DFT results

When Zn on C's site in C (Fd-3m) (charge +1, spin 3/2, about Td symmetry, nucleus: C with 4 C at 1.53 to 1.54 Å, 3.72 Å from the atom with the most spin, mean of 12 alike) is calculated with PBEsol on HSE06 geometries, the ¹³C Fermi contact term a is 1.24 MHz, the ¹³C anisotropic hyperfine parameter b (A∥ = a + 2b) is 0.59 MHz and the spin-up minus spin-down electron count in the atom's Voronoi cell is 0.011 electrons. We ran r2SCAN on HSE06 geometries on Ag on Si's site in 4H-SiC (P63mc) (4H polytype, charge -2, spin 1/2, on the hexagonal site of Si, about C1 symmetry, nucleus: C with 4 Si at 1.87 to 1.90 Å, 2.91 Å from the atom with the most spin) (remark: in a test radical the isotropic part was over 25% off the all-electron value) and found that its ¹³C Fermi contact term a is 17.1 MHz and its ¹³C anisotropic hyperfine parameter b (A∥ = a + 2b) is 5.91 MHz. We ran DFT-HSE06 on a carbon dopant on an oxygen site next to a tin dopant on a hafnium site in monoclinic hafnia (P21/c, monoclinic) (charge -1, spin 1/2, on the O site with 4 Hf at a mean 2.20 Å, about C1 symmetry, nucleus: C with 1 Sn at 2.06 Å and 3 Hf at 2.24 to 2.31 Å, part of the defect and with the most spin) (remark: this charge is never the stable one) and found that its ¹³C Fermi contact term a is 35.9 MHz, its ¹³C anisotropic hyperfine parameter b (A∥ = a + 2b) is 61.7 MHz, its spin-up minus spin-down electron count in the atom's Voronoi cell is 0.730 electrons, its local s-channel spin population (PAW-sphere projection) is 0.017 electrons and its atomic p spin population ρ_p (PAW sphere) is 0.354 electrons.